Computed values

## wurtzite gallium nitride (space group P63mc, #186), Li–P complex (Li_Ga–P_N), charge -1, spin 1/2, about C3v symmetry, nucleus: Li with 3 N at 1.95 to 1.96 Å, 1 P at 2.37 Å and 3 Ga at 2.69 Å, part of the defect, 2.37 Å from the atom with the most spin
HSE06 hybrid DFT results
isotropic hyperfine constant a(⁷Li): -4.84 MHz
anisotropic ⁷Li hyperfine constant b (A∥ = a + 2b): 2.36 MHz
⁷Li quadrupolar coupling constant CQ: -0.39 MHz
asymmetry parameter η: 0.00
net spin within the atom's Voronoi cell: 0.043 electrons
s-orbital spin population in the atom's PAW sphere: -0.001 electrons

## monoclinic gallium oxide, Li–Ti complex (Li_Ga–Ti_Ga), charge 0, spin 1/2, on the Ga site with 4 O at a mean 1.84 Å and the Ga site with 6 O at a mean 2.00 Å, about C1 symmetry, nucleus: Li with 4 O at 1.84 to 1.95 Å, part of the defect, 1.95 Å from the atom with the most spin
r2SCAN on HSE06 geometries results
isotropic hyperfine constant a(⁷Li): -2.62 MHz
anisotropic ⁷Li hyperfine constant b (A∥ = a + 2b): 2.54 MHz
⁷Li quadrupolar coupling constant CQ: -0.15 MHz
net spin within the atom's Voronoi cell: -0.004 electrons

## w-aluminum nitride, Li–Si complex (Li_Al–Si_Al), charge 0, spin 1/2, about C1 symmetry, nucleus: Li with 4 N at 1.93 to 2.36 Å, part of the defect, 2.36 Å from the atom with the most spin
PBEsol on HSE06 geometries results
isotropic hyperfine constant a(⁷Li): -0.55 MHz
anisotropic ⁷Li hyperfine constant b (A∥ = a + 2b): 1.72 MHz
⁷Li quadrupolar coupling constant CQ: -0.32 MHz
net spin within the atom's Voronoi cell: 0.021 electrons

## low quartz (silica), Hf–Li complex (Hf_Si–Li_i), charge 0, spin 1/2, about C2 symmetry, nucleus: Li with 4 O at 1.82 to 1.98 Å and 1 Si at 2.57 Å, part of the defect, 2.9 Å from the atom with the most spin
r2SCAN on HSE06 geometries results
remark: this charge is never the stable one
isotropic hyperfine constant a(⁷Li): 10.2 MHz
anisotropic ⁷Li hyperfine constant b (A∥ = a + 2b): 0.64 MHz
⁷Li quadrupolar coupling constant CQ: -0.14 MHz
net spin within the atom's Voronoi cell: 0.008 electrons

## IGZO (InGaZnO4) (space group P2/m, #10), Li–Mg complex (Li_Zn–Mg_Zn), Ga and Zn ordered in rows, charge +1, spin 1, about Cs symmetry, nucleus: Li with 4 O at 1.92 to 1.99 Å, part of the defect, 1.99 Å from the atom with the most spin
HSE06 hybrid DFT results
isotropic hyperfine constant a(⁷Li): -3.32 MHz
anisotropic ⁷Li hyperfine constant b (A∥ = a + 2b): 1.26 MHz
⁷Li quadrupolar coupling constant CQ: -0.16 MHz
net spin within the atom's Voronoi cell: -0.009 electrons
s-orbital spin population in the atom's PAW sphere: -0.001 electrons
spin-up minus spin-down p occupation in the atom's PAW sphere: -0.002 electrons